First-principles data

wurtzite AlN (space group P63mc), +2.4% uniaxial strain along [11-20]
functional: DFT (PBE)
E$_{strain}$: 5.794 meV atom⁻¹
axial stress under uniaxial loading (tensile positive): 7.130 GPa